Simulation summary

r2SCAN meta-GGA run on Na4Y3InO8 in R-3m finished: formation energy per atom = -2.7 eV/atom
r2SCAN+rVV10 run on PbO in Pnma finished: formation energy per atom = -1.2 eV/atom [expt.: PbO (litharge, P4/nmm): formation enthalpy -217.3 kJ/mol (298 K)]
r2SCAN meta-GGA run on Pt5Pd6Mg in Cmmm finished: formation energy per atom = -0.2 eV/atom
r2SCAN meta-GGA run on ZnZr5 in C2/m finished: formation energy per atom = 0.0 eV/atom
r2SCAN+rVV10 run on C22H12N2O2S in P-1 finished: formation energy per atom = 0.0 eV/atom
r2SCAN meta-GGA run on Ni4Zr in Imma finished: formation energy per atom = -0.3 eV/atom
r2SCAN meta-GGA run on Bi2Au9Sr in R-3m finished: formation energy per atom = -0.2 eV/atom
r2SCAN+U run on CuNiF4 in Pc finished: formation energy per atom = -2.1 eV/atom